Computed values

Calculations on one Si atom on free-standing graphene with a four-atom hole (one C and its three neighbours) (where the atom lands) with rev-vdW-DF2 on r²SCAN+rVV10 geometries (remark: bonds of the sheet break open; the spin state depends on the k-mesh) yield a net spin magnetisation of 0.00 Bohr magnetons.
Calculations on interstitial O near the a-ZrO₂/a-Al₂O₃ interface (host a-ZrO₂, depth from interface 2: 3.2 Å, bonded neighbors: 2 O at q = +2, 3 Zr at q = -2) with hybrid DFT (HSE06) (remark: one site in one model) yield a net spin moment of the cell at charge 0 of 0.00 Bohr magnetons, a nearest-neighbor distance of the O atom, to O, charge state 0 of 1.468 Å and an intrinsic atomic orbital charge, O atom, q = 0 of -0.45 e.
Calculations on Pt_S point defect in suspended monolayer 1T-HfS₂ with hybrid DFT (HSE06) (remark: such sites, shapes and spins missed their lab check) yield a spin magnetic moment per supercell, charge state +2 of 0.0 Bohr magnetons, a minimum Pt–S distance for defect charge +2 of 2.40 Å, a Bader net charge on platinum in charge state +2 of -0.39 e, a spin magnetic moment per supercell, charge state 0 of 0.0 Bohr magnetons, a minimum Pt–Hf distance for defect charge 0 of 2.64 Å and a Bader net charge on platinum in charge state 0 of -0.97 e.
With hybrid DFT (HSE06), we obtain for a single Fe atom adsorbed on a suspended 2H-MoTe₂ monolayer (remark: the same atoms are lower as another defect; the spin is unsure; may be a broken-symmetry spin state; such sites, shapes and spins missed their lab check) a spin magnetic moment per supercell, charge state -1 of 3 Bohr magnetons.
With hybrid DFT (HSE06), we obtain for a Si vacancy near the interface of HfO2/SiO2 on Si(110) (4.4 Å into the Si from interface 1, the upper (110) face of Si against SiO2, at a site bonded to 4 Si) (remark: one site in one model) a net spin moment of the cell at charge 0 of 0.00 Bohr magnetons and a shortest Si-Si distance across the vacancy in charge state 0 of 2.76 Å.
Calculations on carbon substituted for silicon near the interface of Al₂O₃ with the (0001) face of 4H-SiC (4H-SiC(0001) Si face against Al₂O₃, interface 1, 3.4 Å into the 4H-SiC, 4 C nearest neighbours) with hybrid DFT (HSE06) (remark: one site in one model) yield a net spin moment of the cell at charge -1 of 1 Bohr magnetons, a nearest-neighbor distance of the C atom, to C, charge state -1 of 1.570 Å, an intrinsic atomic orbital charge, C atom, q = -1 of -0.02 e and a peak single-atom spin from Hirshfeld population analysis, on C, in the -1 charge state of 0.43 Bohr magnetons.
With hybrid DFT (HSE06), we obtain for vanadium on Zr's site in free-standing monolayer ZrNCl (β) (remark: such sites, shapes and spins missed their lab check) a spin magnetic moment per supercell, charge state -1 of 2 Bohr magnetons, a minimum V–N distance for defect charge -1 of 2.09 Å and a Bader net charge on vanadium in charge state -1 of 1.79 e.
Calculations on one H₂ molecule on a suspended 1H-MoS₂ monolayer with a MoS₆ vacancy (one Mo plus its six S neighbours) (in the van der Waals well) with RPBE-D3(0) on r²SCAN+rVV10 geometries (remark: the molecule can also react with the sheet) yield a net spin magnetisation of 6 Bohr magnetons.
Calculations on near-interface As vacancy in Al₂O₃/In₀.₅Ga₀.₅As(110) (interface 2, lower (110) surface of In₀.₅Ga₀.₅As adjoining Al₂O₃: site 9.1 Å within In₀.₅Ga₀.₅As, bonded to 2 Ga + 2 In) with hybrid DFT (HSE06) (remark: one site in one model) yield a net spin moment of the cell at charge +2 of 1 Bohr magnetons, a shortest In-In distance across the vacancy in charge state +2 of 4.04 Å and a peak single-atom spin from Hirshfeld population analysis, on In, in the +2 charge state of 0.25 Bohr magnetons.
Calculations on interstitial Fe inside the layer in free-standing monolayer InSe with hybrid DFT (HSE06) (remark: the same atoms are lower as another defect; such sites, shapes and spins missed their lab check) yield a spin magnetic moment per supercell, charge state 0 of 2 Bohr magnetons, a minimum Fe–In distance for defect charge 0 of 2.66 Å, a Bader net charge on iron in charge state 0 of -0.03 e, a spin magnetic moment per supercell, charge state -1 of 3 Bohr magnetons, a minimum Fe–Se distance for defect charge -1 of 2.38 Å and a Bader net charge on iron in charge state -1 of 0.43 e.
With hybrid DFT (HSE06), we obtain for an O dangling bond (backed by one Si) with added F near the interface of SiO2 on Si(001) (model 3) (5.4 Å deep in a-SiO₂, measured from interface 1) (remark: one site in one model; the passivant doesn't stay bonded at the defect; the defect moves or rebonds away from this site) a net spin moment of the cell at charge -2 of 0.00 Bohr magnetons, a distance from the F atom to its nearest bonded neighbor, Si, in the -2 charge state of 1.692 Å and an intrinsic atomic orbital charge, F atom, q = -2 of -0.62 e.
With hybrid DFT (HSE06), we obtain for the V_N + 2H defect close to the Si₃N₄/Si(001) interface (2.1 Å deep in a-Si₃N₄, measured from interface 1) (remark: one site in one model; the defect moves or rebonds away from this site) a net spin moment of the cell at charge -1 of 0.00 Bohr magnetons.
Calculations on an O vacancy near the interface of orthorhombic Hf0.5Zr0.5O2(100) on amorphous Al2O3 (5.9 Å into the orthorhombic Hf0.5Zr0.5O2 from interface 1, at a site bonded to 1 Hf + 2 Zr) with hybrid DFT (HSE06) (remark: one site in one model; the defect moves or rebonds away from this site) yield a net spin moment of the cell at charge +2 of 0.00 Bohr magnetons and a smallest Hf-Zr spacing across the vacancy for defect charge +2 of 3.43 Å.
Calculations on an N vacancy near the interface of Si₃N₄ on polar GaN surfaces (d = 0.8 Å from interface 2 into GaN, (0001̄) N-face of GaN abutting Si₃N₄, NN: 3 Ga + 1 Si) with hybrid DFT (HSE06) (remark: one site in one model) yield a net spin moment of the cell at charge +1 of 0.00 Bohr magnetons and a smallest Si-Ga spacing across the vacancy for defect charge +1 of 2.65 Å.
Calculations on an O vacancy with added 2 F near the interface of nitrided SiO2 on the polar faces of 4H-SiC (d = 0.6 Å into nitrided a-SiO₂, interface 2 (4H-SiC C face, (0001̄))) with hybrid DFT (HSE06) (remark: one site in one model; its rebonding leaves an atom further out short of a bond; its depth differs with its charge) yield a net spin moment of the cell at charge -2 of 0.00 Bohr magnetons.
With hybrid DFT (HSE06), we obtain for interstitial hydrogen near the interface of an Al₂O₃ layer on As-terminated GaAs(001) (3.5 Å into the amorphous Al2O3 from interface 2, the lower As-terminated (001) face of GaAs against Al2O3, bonded to 1 O at charge +1, bonded to 1 Al at charge -1) (remark: one site in one model; its depth differs with its charge) a net spin moment of the cell at charge -1 of 0.00 Bohr magnetons, a distance from the H atom to its nearest bonded neighbor, Al, in the -1 charge state of 1.675 Å and an intrinsic atomic orbital charge, H atom, q = -1 of -0.28 e.
Calculations on an isolated P atom on free-standing 1L h-BN with a hexagonal six-atom pore whose 6 rim atoms are each bonded to one H (where the atom lands) with r²SCAN+rVV10 yield a net spin magnetisation of 1 Bohr magnetons.
Calculations on H_i near the HfO₂/GaN(0001) interface (interface 1: Ga-face GaN(0001)/HfO₂, 2.5 Å into GaN, coordination: 1 N (q = +1), 3 Ga (q = -1)) with hybrid DFT (HSE06) (remark: one site in one model) yield a net spin moment of the cell at charge -1 of 0.00 Bohr magnetons, a distance from the H atom to its nearest bonded neighbor, Ga, in the -1 charge state of 1.788 Å and an intrinsic atomic orbital charge, H atom, q = -1 of -0.24 e.
With hybrid DFT (HSE06), we obtain for C_O with added H near the a-SiO₂/a-InGaZnO₄ interface (2.5 Å deep in a-InGaZnO₄, measured from interface 2) (remark: one site in one model) a net spin moment of the cell at charge +3 of 0.00 Bohr magnetons.
With hybrid DFT (HSE06), we obtain for an O vacancy with added H near the interface of amorphous HfO2 on amorphous SiO2 (0.8 Å into the amorphous SiO2 from interface 1) (remark: one site in one model; the passivant doesn't stay bonded at the defect) a net spin moment of the cell at charge +3 of 0.00 Bohr magnetons, a distance from the H atom to its nearest bonded neighbor, O, in the +3 charge state of 0.992 Å and an intrinsic atomic orbital charge, H atom, q = +3 of 0.39 e.
Calculations on Ga-vacancy defect near the interface of a pseudomorphically strained Al₀.₅Ga₀.₅N epilayer on GaN(0001) (GaN (0001̄) N-face against Al₀.₅Ga₀.₅N, interface 2, 1.6 Å into GaN, site bonded to 4 N) with hybrid DFT (HSE06) (remark: one site in one model) yield a net spin moment of the cell at charge 0 of 3 Bohr magnetons, a shortest N-N distance across the vacancy in charge state 0 of 3.42 Å and a peak single-atom spin from Hirshfeld population analysis, on N, in the 0 charge state of 0.72 Bohr magnetons.
With hybrid DFT (HSE06), we obtain for an O vacancy near the interface of Hf0.5Zr0.5O2/SiO2 on Si(001) (1.1 Å into the amorphous Hf0.5Zr0.5O2 from interface 2, the first interface of SiO2 with Hf0.5Zr0.5O2, at a site bonded to 1 Hf + 2 Zr) (remark: one site in one model) a net spin moment of the cell at charge +1 of 1 Bohr magnetons, a smallest Hf-Zr spacing across the vacancy for defect charge +1 of 3.38 Å and a peak single-atom spin from Hirshfeld population analysis, on Hf, in the +1 charge state of 0.28 Bohr magnetons.
With hybrid DFT (HSE06), we obtain for substitutional Zn on an Hf site near the amorphous HfO₂/amorphous InGaZn₄O₇ interface (2.5 Å from interface 1 in a-HfO₂, coordinated by 7 O) (remark: one site in one model) a net spin moment of the cell at charge 0 of 0.00 Bohr magnetons, a distance from the Zn atom to its nearest bonded neighbor, O, in the 0 charge state of 1.878 Å and an intrinsic atomic orbital charge, Zn atom, q = 0 of 1.50 e.
With hybrid DFT (HSE06), we obtain for In on Hf's site near the interface of amorphous HfO2 on amorphous In2O3 (5.4 Å into the amorphous HfO2 from interface 1, at a site bonded to 7 O) (remark: one site in one model) a net spin moment of the cell at charge -1 of 0.00 Bohr magnetons, a distance from the In atom to its nearest bonded neighbor, O, in the -1 charge state of 2.178 Å and an intrinsic atomic orbital charge, In atom, q = -1 of 1.18 e.